formula; symmetry; system; functional; remark; result
Au2O3 (gold sesquioxide); #43; (010) facet, thickness t = 12.8 Å; DFT (PBEsol); -; "⟨dNN⟩ 1.995 Å; slab thickness between the outermost nuclei 11.72 Å; shortest interatomic distance 1.967 Å"
InGaAlAs3; #44; -; DFT (PBE); -; "unit-cell parameter a 4.158 Å; unit-cell edge length b 4.164 Å; lattice parameter c 17.68 Å"
orthorhombic lanthanum gallium oxide; #62; (001) facet, thickness t = 11.0 Å; PBE+D3; -; ionization energy 6.1 eV
Sn2Si3Ge5; #5; -; DFT (r2SCAN); doubtful: it includes the strain energy of another functional's geometry; formation energy 0.0 eV per atom